Simulation summary

the second transition state in the aqueous cleavage of the Si-H bond of SiH(GeH3)2-H (a cluster model of SiGe) by NH2O⁻, 3 further explicit waters, etchant at 1 mol/L, associative path; at this point: Si-H breaks and 2 H transfers by ωB97M-V/SMD//B3LYP-D4 -> Wiberg bond index (WBI) for the Si-H bond to the departing group 0.16, IAO charge on the central Si atom 0.67 e, IAO charge on the leaving H -0.27 e
first transition state in the aqueous oxidation of the Si-H bond of SiH-H on an edge of a ten-atom cage cut from silicon and capped with H, as on a (100) face (a cluster model of silicon) by H2O2 with F⁻, 3 further explicit waters, etchant at 1 mol/L, its parts already together, multistep oxidation; at this point: Si-O forms and 2 H transfers by ωB97M-V/SMD//B3LYP-D4 -> Wiberg bond index (WBI) for the Si-H bond to the departing group 0.93, IAO charge on the central Si atom 0.40 e, IAO charge on the leaving H -0.14 e, Wiberg index of the developing Si···O bond 0.20
the first transition state in the aqueous oxidation of the Si-H bond of SiH(SiH3)2-H (a cluster model of silicon) by H2O2, 1 further explicit water, etchant at 1 mol/L, multistep oxidation; at this point: Si-O forms by ωB97M-V/SMD//B3LYP-D4 -> Wiberg bond index (WBI) for the Si-H bond to the departing group 0.84, IAO charge on the central Si atom 0.29 e, IAO charge on the leaving H -0.22 e, Wiberg index of the developing Si···O bond 0.16
the intermediate in the aqueous cleavage of the Si-H bond of Si(OH)-H on an edge of a ten-atom cage cut from silicon and capped with H, as on a (100) face (a cluster model of silicon) by OH⁻ with N(CH3)4⁺, 3 further explicit waters, etchant at 1 mol/L, its parts already together, associative path; at this point: adduct by ωB97M-V/SMD//B3LYP-D4 -> Wiberg bond index (WBI) for the Si-H bond to the departing group 0.84, IAO charge on the central Si atom 0.96 e, IAO charge on the leaving H -0.20 e